PbPaF6 (Fm-3m) | HSE06 | maximum absolute site-projected moment within Pa spheres 0.79 Bohr magnetons
ScAu6In (C2/m) | r2SCAN | total DOS at the Fermi energy calculated with SOC 0.33 per eV per atom
Th9PuO20 (P-1) | r2SCAN+U | local magnetic moment on Pu 3.67 Bohr magnetons
VAlGe (P4/nmm) | r2SCAN | orbital-resolved DOS at E_F for V 3d (eV⁻¹ per V atom) 1.21 | orbital-resolved DOS at E_F for Al 3p (eV⁻¹ per Al atom) 0.15 | orbital-resolved DOS at E_F for Ge 4s (eV⁻¹ per Ge atom) 0.015 | orbital-resolved DOS at E_F for Ge 4p (eV⁻¹ per Ge atom) 0.074
Cs3Sc2PaSe6 (C2/m) | r2SCAN+rVV10 | largest sphere-integrated spin magnetisation 1.07 Bohr magnetons
TlAgNpS3 (Cmcm) | r2SCAN | closest Ag–S contact distance 2.47 Å | closest Np–S contact distance 2.73 Å | closest Tl–S contact distance 3.16 Å
YScAuIn (F-43m) | r2SCAN | orbital-resolved DOS at E_F for Y 4d (eV⁻¹ per Y atom) 0.66 | orbital-resolved DOS at E_F for Sc 3d (eV⁻¹ per Sc atom) 0.98 | orbital-resolved DOS at E_F for Au 5d (eV⁻¹ per Au atom) 0.10 | orbital-resolved DOS at E_F for In 5s (eV⁻¹ per In atom) 0.022 | orbital-resolved DOS at E_F for In 5p (eV⁻¹ per In atom) 0.19
TlVCl2F (P4/mmm) | r2SCAN+U | average net Bader charge per Tl atom 0.78 e | average net Bader charge per V atom 1.55 e | average net Bader charge per Cl atom -0.75 e | average net Bader charge per F atom -0.82 e
Pd7SnSe2 (I4/mmm) | r2SCAN | formation enthalpy -0.29 eV/atom
Ag3BrCl2 (Cc) | r2SCAN+rVV10 shifted to the HSE06 gap | calculated excess of the optical onset over the energy gap 0.33 eV | direct-transition absorption onset at α = 10 × 10⁴ cm⁻¹ 3.90 eV | coefficient of direct absorption for 589 nm light 0.00 per μm | η_max of an ideal 0.5 μm thick solar cell (direct transitions only) 8.9 %
Ag5Zn2Ga2 (P-1) | r2SCAN | real part of the dielectric constant at a wavelength of 633 nm -22 | ε″(633 nm) 19
mertieite (Pd8Sb3) | r2SCAN | n(Pd 4d) per atom summed over filled states 9.4 | mean energy of the filled palladium 4d states measured from the Fermi level -3.01 eV | n(Sb 5s) per atom summed over filled states 1.5 | mean energy of the filled antimony 5s states measured from the Fermi level -10.43 eV | n(Sb 5p) per atom summed over filled states 3.3 | mean energy of the filled antimony 5p states measured from the Fermi level -4.53 eV
NaGaSeS (Cc) | r2SCAN+rVV10 | n(Ga 4s) per atom summed over filled states 1.0 | occupied Ga 4s band centre relative to the VBM -7.15 eV | n(Ga 4p) per atom summed over filled states 1.7 | n(Se 4p) per atom summed over filled states 4.7 | occupied Se 4p band centre relative to the VBM -1.63 eV | n(S 3p) per atom summed over filled states 4.8
MgAl2GeO6 (C2/c) | r2SCAN | cell volume per atom 11.2 Å3/atom
CsK2Tl3F6 (C2/m) | r2SCAN | n(Tl 6p) per atom summed over filled states 0.5 | occupied Tl 6p band centre relative to the VBM -2.78 eV | n(F 2p) per atom summed over filled states 5.7 | occupied F 2p band centre relative to the VBM -2.21 eV
BaCrSn2Cl8 (P-1) | r2SCAN+U+rVV10 shifted to the HSE06 gap | direct-transition absorption onset at α = 1 × 10⁴ cm⁻¹ 3.89 eV | calculated excess of the optical onset over the energy gap 0.72 eV | direct-transition absorption onset at α = 10 × 10⁴ cm⁻¹ 5.25 eV | coefficient of direct absorption for 589 nm light 0.00 per μm | η_max of an ideal 0.5 μm thick solar cell (direct transitions only) 0.2 %
TiNiRh4Zn2 (P4/mmm) | r2SCAN | average net Bader charge per Ti atom 1.56 e | average net Bader charge per Ni atom 0.27 e | average net Bader charge per Rh atom -0.64 e | average net Bader charge per Zn atom 0.36 e
Bi2NiSnO6 (P21/c) | r2SCAN+U | electron density-of-states effective mass 2.1 m_0 | effective density of states at the conduction band edge at 300 K 7.7e+19 cm⁻³ | separation between the lowest conduction band and the next one of the same spin 0.35 eV | effective mass (holes) 2.7 m_0 | hole density-of-states effective mass 5.3 m_0 | N_V (300 K) 3.1e+20 cm⁻³
Fr3Ru2O8 (R-3m) | r2SCAN | n(Ru 4d) per atom summed over filled states 5.3 | mean energy of the filled ruthenium 4d states measured from the Fermi level -6.42 eV | n(O 2p) per atom summed over filled states 4.8 | mean energy of the filled oxygen 2p states measured from the Fermi level -4.04 eV
Rb2KPuBr6 (P21/c) | r2SCAN+rVV10 | E_above_hull 27 meV atom⁻¹ | E_coh 3.51 eV/atom | ρ 4.15 g/cm³ | formation enthalpy with spin-orbit coupling -1.977 eV/atom
C10H24AlNO (P-1) | HSE06 | calculated band-gap energy 5.50 eV
Ba4SrU3O12 (C2) | r2SCAN+U | hole effective mass along [101] 48 m_0
C7H19IN2 (P21) | r2SCAN+rVV10 | effective hole mass 18° away from the [10−1] direction 3.4 m_0 | effective hole mass 17° away from the [101] direction 16 m_0 | hole eff. mass (b direction) 19 m_0
SrMgZrPt2 (I-4m2) | r2SCAN | reflection dip wavelength λ_dip 470 nm | reflectivity at the dip 37 %